derived from HSE06, and from the study of self-trapping (r2SCAN+rVV10, with the carrier's self-interaction removed), with any spin-orbit correction gives CsRbC2O4 (#62) a calculated bandgap with any SOC correction, minus the depth of the hole polaron level of 1.67 eV. derived from HSE06, and from the study of self-trapping (r2SCAN, with the carrier's self-interaction removed), with any spin-orbit correction gives Sr4Ce4O11(O2) (Pm) a calculated bandgap with any SOC correction, minus the depth of the hole polaron level of 1.96 eV.